First-principles data

- WSi2 (space group I4/mmm), C11b structure, under a constant hydrostatic tension of 2 GPa, in shear on (110) along [1-11], other stresses relaxed, stress and strain counted from the hydrostatic state: r2SCAN frequency of the softest non-translational phonon mode in a small supercell under 21% shear strain (negative values denote imaginary modes) 0.29 THz
- Y,Ta-codoped polar orthorhombic Hf0.5Zr0.5O2 (Pca2₁) with 3.12% Y and 3.12% Ta on the cation sites, unstressed, one Hf15Zr15YTaO64 special quasi-random structure, single-domain, long axis labelled 1, positive 3 along the polarization relative to the fluorite parent phase: r2SCAN+rVV10 clamped-ion e33 0.64 C/m2, ion-relaxation contribution to e33 -2.19 C/m2, unrelaxed-ion elastic constant C33 437 GPa
- heavily gallium-doped 4H-SiC (P6_3mc) with 1.56% silicon-site substitution (7.6×10²⁰ cm⁻³), neutral impurity under periodic boundary conditions, hexagonal-layer site surrounded by 4 C, site-symmetry group 3m, cell held at the undoped r2SCAN lattice, without spin-orbit coupling: LAK on r2SCAN geometries (remark: the same calculation in HSE06 missed its lab check; another form is close in energy, and other methods may prefer it) optical effective mass of the valence-band holes 1.18 m_e, ωp (unscreened) 0.938 eV
- a-HfO2 slab with 6.7 surface OH per nm², reaction O-H* + IMe → O* and (IMe·H)* (IMe = 1,3-dimethylimidazol-2-ylidene), 1.19 nm² surface unit cell, gas-phase pressure of 10 Pa: transition-state theory on rev-vdW-DF2//r2SCAN+rVV10 (remark: this method missed its lab check on sticking probabilities; no saddle was found; one patch of a glass that a learned potential made; the product can fall back, so it assumes a further step that takes 1 s) log10(net TOF / s⁻¹) at 150 °C, without competing reactions -1.0, log10(net TOF / s⁻¹) at 250 °C, without competing reactions -1.2, log10(net TOF / s⁻¹) at 350 °C, without competing reactions -3.0, log10(net TOF / s⁻¹) at 450 °C, without competing reactions -4.4
- amorphous In-Ga oxide (In:Ga = 2:1), hydroxyl's O at interstitial H (charge +1): HSE06 on r2SCAN geometries (remark: such values missed their lab check; a learned potential made the glass; some sites include a lasting rearrangement of the glass) 8-site mean of the magnitude of C_Q = eQV_zz/h for O-17 5.06 MHz, smallest absolute ¹⁷O quadrupole coupling constant C_Q among 8 sites 3.35 MHz, largest absolute ¹⁷O NQCC (C_Q) of 8 oxygen sites 7.46 MHz, SD (1σ) of abs(C_Q) for ¹⁷O over 8 sites 1.22 MHz, size of the quadrupole coupling C_Q of ¹⁷O (mean over the 3 sites where it's bonded to 3 In) 4.50 MHz, mean magnitude of the ¹⁷O quadrupolar coupling constant C_Q over the 3 sites coordinated by 1 In and 2 Ga 4.76 MHz
- shorted metal-ferroelectric-metal structure of Pca2_1 Hf0.5Zr0.5O2(001) with Mo(110) as top and bottom electrodes, bcc molybdenum constrained to the film's in-plane cell, ordered alloy 8 cationic layers thick, one domain, sharp interfaces, 1/2 surplus fluorine per outer-layer cation on the top-electrode side, polarization defined against cubic fluorite and pointing to that side: PBEsol on r2SCAN+rVV10 geometries (remark: not checked against measurements) electric field in the film perpendicular to the interfaces (positive in the polarisation direction) 0.5 MV/cm
- gaseous MoOFCl, name: chlorofluorooxomolybdenum: PBE0-D3(BJ)//ωB97X-D3(BJ) (remark: not checked against measurements) ionisation energy (vertical) 9.78 eV, adiabatic ionisation potential (AIP) 9.39 eV, vertical first electron affinity 1.67 eV, adiabatic electron affinity 1.76 eV, anion VDE 1.85 eV
- amorphous Ga2O3, Ga atom (bonded to 6 O; 3.98 Å from the defect) at interstitial H (charge -1; as H on metal; nearest metals Ga at 1.6 Å, Ga at 1.7 Å, Ga at 2.5 Å, Ga at 2.6 Å and Ga at 3.2 Å): HSE06 on r2SCAN geometries (remark: such values missed their lab check; a learned potential made the glass; usually not the lowest form at this charge; the sign means little, as η is near 1) ⁷¹Ga NMR quadrupolar coupling parameter C_Q -10.1 MHz